DFT results

AgCuS2 (Pmmm); r2SCAN; hyperbolic window width 0.16 eV; average interband ε₂ between 800 and 2500 nm 8.4
BaSrCu10 (Pmmm); r2SCAN; hyperbolic window width 0.00 eV; average interband ε₂ between 800 and 2500 nm 37
ScZrPdZn (P4mm); r2SCAN; hyperbolic window width 0.00 eV; average interband ε₂ between 800 and 2500 nm 42
ScPt2Cu (P4/mmm); r2SCAN; hyperbolic window width 0.00 eV; average interband ε₂ between 800 and 2500 nm 21
Mg3Ag3Au2 (Pmmm); r2SCAN; hyperbolic window width 0.00 eV; average interband ε₂ between 800 and 2500 nm 35
BaAuZn2 (R3m); r2SCAN; hyperbolic window width 0.00 eV; average interband ε₂ between 800 and 2500 nm 27
LaPtCu2 (R3m); r2SCAN; hyperbolic window width 0.00 eV; average interband ε₂ between 800 and 2500 nm 41
CaIrGa3 (I4mm); r2SCAN; hyperbolic window width 0.00 eV; average interband ε₂ between 800 and 2500 nm 38
Sc4Rh2Ag (R-3m); r2SCAN; hyperbolic window width 0.00 eV; average interband ε₂ between 800 and 2500 nm 28
Ca3Mg4In4 (Immm); r2SCAN; hyperbolic window width 0.00 eV; average interband ε₂ between 800 and 2500 nm 27
Sc3Ru2Sn (P4/mmm); r2SCAN; hyperbolic window width 0.00 eV; average interband ε₂ between 800 and 2500 nm 26
Sc4AuZn3 (P4/mmm); r2SCAN; hyperbolic window width 0.00 eV; average interband ε₂ between 800 and 2500 nm 28
In15SnBi4 (P4/mmm); r2SCAN+rVV10; hyperbolic window width 0.00 eV; average interband ε₂ between 800 and 2500 nm 68
V4C2AsS (P-6m2); r2SCAN; hyperbolic window width 0.00 eV; average interband ε₂ between 800 and 2500 nm 53
Ag3ZnGa (C2/m); r2SCAN; hyperbolic window width 0.00 eV; average interband ε₂ between 800 and 2500 nm 44
La2CuZnAl6 (P4mm); r2SCAN; hyperbolic window width 0.00 eV; average interband ε₂ between 800 and 2500 nm 45